First-principles data

The 36 In atoms in amorphous mixed oxide of indium, gallium and zinc in the atomic proportions 3:2:1 (pristine, quenched model 6) was studied in LAK on r2SCAN geometries (remark: such values missed their lab check, which had only other elements; a learned potential made the glass), where its mean absolute C_Q(¹¹⁵In) (all sites) equals 186 MHz, its ¹¹⁵In QCC C_Q (mean magnitude over the 19 atoms with an oxygen coordination number of 5) equals 181 MHz and its ¹¹⁵In QCC C_Q (mean magnitude over the 16 atoms with an oxygen coordination number of 6) equals 193 MHz.